wurtzite AlN with Ca on 16.7% of the cation sites and Ti on 16.7% of the cation sites, (0001) film at +1% biaxial strain, one quasi-random Al32Ca8Ti8N48 cell by PBEsol (remark: not checked against measurements) → longitudinal sound speed along c at open circuit 8.37 km/s